Crystal	Symmetry	Method	ρ(300 K) [μΩ·cm]
ZrMoN	No. 157	DFT-r2SCAN	42.7